{"formula": "aluminium nitride", "case": "substitutional nickel on the aluminum site, charge 0, spin 3/2, about C3v symmetry, nucleus: Al with 4 N at 1.89 to 1.90 Å, 3.07 Å from the atom with the most spin, mean of 3 alike", "xc": "DD-PBE0 on HSE06 geometries", "quadrupole coupling eQVzz/h of ²⁷Al [MHz]": 1.80, "net spin on the atom (in its Voronoi cell) [electrons]": 0.006}
{"formula": "In-Ga-Zn oxide (amorphous, 1:2:1 metal atomic ratio)", "case": "O atom (bonded to 2 In and 2 Zn; 3.71 Å from the defect) at interstitial H (charge +1; as a hydroxyl; nearest metals Ga at 2.4 Å, Ga at 2.8 Å, Ga at 2.8 Å, Zn at 2.8 Å and Ga at 2.9 Å)", "xc": "HSE06 on r2SCAN geometries", "remark": "such values missed their lab check; a learned potential made the glass; includes a lasting rearrangement of the glass", "quadrupole coupling C_Q of ¹⁷O [MHz]": 2.26}
{"formula": "pyridine⁺/SiCl2⁻ ion-pair formation from gas-phase SiCl2(py) by electron impact, e⁻ + SiCl2(py) → SiCl2⁻ + pyridine⁺ + e⁻", "case": "py: pyridine", "xc": "CCSD(T)//ωB97X-D3(BJ)", "remark": "not checked against measurements", "thermochemical threshold energy at 0 K [eV]": 9.06}
{"formula": "gaseous Ga(tBu)3", "case": "name: tris(tert-butyl)gallium", "xc": "binary-encounter-Bethe (BEB) theory on G0W0 levels//ωB97X-D3(BJ)", "remark": "this method missed its lab check", "peak total electron-impact ionization cross section [Å²]": 39.7}
{"formula": "m-hafnium dioxide", "case": "pair made of lithium in an interstitial position and substitutional titanium on the hafnium site, net magnetization 1 μB (q = 0), 2 μB (q = -1)", "xc": "HSE06", "remark": "the host also self-traps holes; such energies were too low in their lab check", "vertical emission energy if radiative (hole capture at charge -1) [eV]": 3.97}
{"formula": "In-Ga-Zn oxide (amorphous, 3:1:1 metal atomic ratio)", "case": "O atom (bonded to 3 In and 1 Zn; 2.70 Å from the defect) at an O vacancy holding one H (charge -1; as H on metal; the missing O was bonded to 4 In; nearest metals In at 2.1 Å, In at 2.1 Å, In at 2.5 Å, In at 2.6 Å and In at 2.8 Å)", "xc": "r²SCAN", "remark": "not checked against measurements; a learned potential made the glass; it may ionize in a larger cell; metals trap two of the electrons, and in HSE06 such forms are almost never as stable as charge +1; without the cell's charged background, about 0.2 eV higher per unit of positive charge; with the core hole its sign may differ", "initial-state O 1s binding-energy shift (relative to its element's mean in the defect-free film) [eV]": 0.36, "initial-state O 1s binding-energy shift (relative to the same atom without the defect) [eV]": 0.08}
{"formula": "Si40C44H60 model of a-SiC:H at 42 at% H", "case": "reaction Si-CH3 + HBr → Si-Br + CH4 of one molecule with one Si-CH3 bond, at one 1.88 Å bond picked for a low transition state, with the attacked Si bonded to 4 C, and the leaving C to 3 H and 1 Si at angles of 106°, 108° and 120° to the bond, in the product", "xc": "r2SCAN+rVV10", "remark": "the glass is a bond-switching model", "Bader charge of the attacked Si [e]": 2.73, "Bader charge of the molecule's Br [e]": -0.69}
{"formula": "Zn_2 on ML 1T-SnS2", "case": "unreacted with the surface", "xc": "HSE06+D3(BJ)//r2SCAN+rVV10", "remark": "the same calculation in r2SCAN+rVV10 missed its lab check; the flat form isn't level", "energy of the heaped or upright form less the flat-lying form [eV]": -0.62}
{"formula": "In-Ga-Zn oxide (amorphous, 2:1:2 metal atomic ratio)", "case": "O atom (bonded to 2 In, 1 Ga and 1 Zn; to 1 In, 1 Ga and 1 Zn without the defect; 2.66 Å from the defect) at an O vacancy holding one H (charge -1; as H on metal; the missing O was bonded to 2 In and 1 Ga; nearest metals Ga at 1.6 Å, In at 1.6 Å, In at 2.8 Å, Ga at 3.2 Å and Zn at 3.5 Å)", "xc": "HSE06 on r2SCAN geometries", "remark": "such values missed their lab check; a learned potential made the glass; it may ionize in a larger cell; metals trap two of the electrons, and in HSE06 such forms are almost never as stable as charge +1", "quadrupole coupling C_Q of ¹⁷O [MHz]": 1.10}
{"formula": "aluminum-doped Hf0.25Zr0.75O2 in the polar Pca2_1 phase, Al on 12.5% of cation sites with compensating V_O on 3.12% of O sites", "case": "σ = 0, single SQS configuration, Zr21Hf7Al4O62", "xc": "r2SCAN+rVV10", "remark": "a more distorted form of the stress-free polar phase is lower", "effective coordination number of O": 3.1, "mean bond length of O [Å]": 2.088}
{"formula": "fragmentation of surface-bound SiI3N(CH3)2 into surface-bound N(CH3)2 and SiI3 on the silicon-terminated (10-11) face of MoSi2 in its hexagonal form", "xc": "harmonic transition-state theory on RPBE//rev-vdW-DF2", "log10 of the reaction probability per collision from the gas (300 °C)": -22.9}
{"formula": "pristine anatase TiO2(101)", "case": "intact adsorbed MeSH, surface coverage 0.86 nm⁻²", "xc": "r2SCAN on r2SCAN+rVV10 geometries", "shift of the vacuum level by the adsorbate (relative to the adsorbate-free surface) [eV]": -0.56}
{"formula": "amorphous In-Ga-Zn oxide (In:Ga:Zn = 1:3:6)", "case": "O atom (bonded to 1 Ga and 3 Zn; 3.25 Å from the defect) at an O vacancy holding one H (charge +1; as H on metal; the missing O was bonded to 4 Zn; nearest metals Zn at 1.8 Å, Zn at 2.1 Å, Zn at 2.7 Å, Zn at 2.8 Å and Ga at 3.5 Å)", "xc": "r²SCAN", "remark": "such values missed their lab check; a learned potential made the glass", "quadrupole coupling C_Q of ¹⁷O [MHz]": 1.58, "field-gradient asymmetry η": 0.51}
{"formula": "zinc telluride", "case": "substitutional platinum on the zinc site", "xc": "r2SCAN+rVV10 with HSE06 band edges", "remark": "a further charge may be stable", "highest stable charge [e]": 0.00, "lowest stable charge [e]": -2}
{"formula": "ordered ZnSe0.25S0.75", "sg": "P-43m", "case": "platinum in an interstitial position, ordered phase of the alloy, optimal growth conditions for incorporation, Pt chemical potential -0.2 eV relative to its elemental reference", "xc": "r2SCAN with HSE06 band edges", "remark": "a lower state may be missing; not checked against measurements", "formation energy with Fermi level at valence band top (charge +2) [eV]": 1.26, "formation energy with Fermi level at valence band top (charge +1) [eV]": 1.71, "formation energy with Fermi level at valence band top (charge 0) [eV]": 2.49, "formation energy with Fermi level at valence band top (charge -1) [eV]": 6.01, "formation energy with Fermi level at valence band top (charge -2) [eV]": 9.27, "formation energy with Fermi level in mid gap [eV]": 2.49}
{"formula": "a-InGaZnO4 cooled at a rate of 3 × 10¹² K/s", "case": "In atom (bonded to 4 O and 1 H; to 4 O without the defect; 1.85 Å from the defect) at an O vacancy with one H 2.4 Å away (charge -1; as H on metal; the missing O was bonded to 2 Ga and 1 Zn; the metals nearest to the vacant site are Zn at 1.4 Å, Ga at 1.4 Å, Ga at 2.0 Å, Zn at 3.4 Å and Zn at 3.7 Å)", "xc": "r²SCAN", "remark": "such values missed their lab check, which had only other elements; a learned potential made the glass; it may ionize in a larger cell; metals trap two of the electrons, and in HSE06 such forms are almost never as stable as charge +1", "quadrupole coupling C_Q of ¹¹⁵In [MHz]": 303, "field-gradient asymmetry η": 0.41}
{"formula": "clean Ni(111)", "case": "ordered monolayer of the phosphonic acid C8H19O3P (R-PO(OH)2 → RPO3* + H2, R = octyl), surface density 3.85 molecules per nm², 1 in each cell", "xc": "BEEF-vdW on rev-vdW-DF2 geometries", "remark": "not checked against measurements; uncertain by about 0.2 μB", "change in the ferromagnetic slab's spin moment on coating [μB per molecule]": 0.6}
{"formula": "amorphous In-Ga oxide (In:Ga = 1:1)", "case": "O atom (of a hydroxyl; neighbours Ga at 2.03 Å (which has 5 O), Ga at 2.10 Å (5 O), In at 2.31 Å (6 O); H at 0.971 Å; 0.97 Å from the defect) at interstitial H (charge +1; as a hydroxyl; nearest metals Ga at 2.5 Å, In at 2.6 Å, Ga at 2.6 Å, Ga at 2.7 Å and In at 2.8 Å), 1 eV broadening, energy scale calibrated to ZnO's measured peak", "xc": "r2SCAN with half a core hole", "remark": "not checked against measurements; a learned potential made the glass; includes a lasting rearrangement of the glass", "peak cross-section of the O K-edge absorption (1st of 2 peaks) [Mb]": 1.17, "peak cross-section of the O K-edge absorption (2nd of 2 peaks) [Mb]": 0.91}
{"formula": "aqueous cleavage of the Si-O bond of Si(OSi(OH)3)2(OH)-OSi(OH)3 (a cluster model of SiO2) by water (helped by H3PO4)", "case": "associative pathway, 3 additional explicit waters, etchant concentration 1 mol/L", "xc": "LC-ωPBE-D3(BJ)/SMD//B3LYP-D4", "remark": "this method missed its lab check", "Gibbs energy of the reactant complex relative to the separated reactants (25 °C) [kJ/mol]": 5.1, "Gibbs energy of the first transition state relative to the separated reactants (Si-O forms, 25 °C) [kJ/mol]": 62.9, "Gibbs energy of the first intermediate relative to the separated reactants (adduct, 25 °C) [kJ/mol]": 59.6, "Gibbs energy of the second intermediate relative to the separated reactants (adduct, 25 °C) [kJ/mol]": 64.0, "Gibbs energy of the third transition state relative to the separated reactants (Si-O breaks, 25 °C) [kJ/mol]": 78.4, "Gibbs energy of the product complex relative to the separated reactants (25 °C) [kJ/mol]": 27.1}
{"formula": "clean Cu2O(111)", "case": "N atom (bonded to 2 C and Hf) of intact adsorbed HfCp(NMe2)3, surface coverage 0.81 nm⁻²", "xc": "PBEsol ΔSCF on r2SCAN+rVV10 geometries", "remark": "not checked against measurements; another termination may be more stable; the surface is metastable, as it has a lower form; partly dissociated, with a bond stretched by over 18%", "core-level N 1s binding-energy shift (relative to N bonded to 2 C and Hf in gaseous HfCp(NMe2)3, a mean over 3 such atoms) [eV]": 0.06}
{"formula": "polar orthorhombic (Pca21) Hf0.5Zr0.5O2 with Zn on 3.12% of the cation sites and compensating vacancies on 1.56% of the O sites", "case": "(001) film at 0% biaxial strain, one quasi-random Zr16Hf15ZnO63 cell, uniform polarization reversal with oxygen crossing the cation planes, through Pbcm", "xc": "PBEsol", "remark": "the same calculation in r2SCAN+rVV10 missed its lab check; real films switch at far lower fields", "intrinsic coercive field from the path's steepest slope (forward) [MV/cm]": 15.9, "intrinsic coercive field from the path's steepest slope (backward) [MV/cm]": 15.9}
{"formula": "bare β-Si3N4(10-10)", "case": "surface N atom (bonded to 3 Si, and to Hf of the adsorbate; 0.2 Å above the adsorbate-free surface's top heavy atom) beside reacted Hf(NMe2)4 (split into C6H17HfN3 (on N and Si), H (on N) and C2H6N (on Si)), coverage 0.76 per nm²", "xc": "r2SCAN on r2SCAN+rVV10 geometries", "remark": "other products may be lower", "Bader charge of N (ground state) [e]": -2.27, "Bader charge of N (with the core hole, counting its charge) [e]": -1.72}
{"formula": "isolated Cr adatom on θ-TaN (0001) whose next N sites are all taken by NH", "xc": "rev-vdW-DF2", "remark": "an idealized termination", "distance to the nearest N atom (at the easiest hop's saddle) [Å]": 2.09, "height above the clean surface's outermost atom (at the easiest hop's saddle) [Å]": 0.41, "Bader charge (at the easiest hop's saddle) [e]": 0.74, "magnitude of its Hirshfeld spin moment (at the easiest hop's saddle) [μB]": 4.25}
{"formula": "gaseous OF2", "case": "name: oxygen difluoride", "xc": "binary-encounter-Bethe (BEB) theory on G0W0 levels//ωB97X-D3(BJ)", "remark": "not checked against measurements", "total electron-impact ionization cross section at 15 eV [Å²]": 0.0533, "total electron-impact ionization cross section at 20 eV [Å²]": 0.431, "total electron-impact ionization cross section at 30 eV [Å²]": 1.61, "total electron-impact ionization cross section at 50 eV [Å²]": 3.04, "total electron-impact ionization cross section at 70 eV [Å²]": 3.69, "total electron-impact ionization cross section at 100 eV [Å²]": 4.04}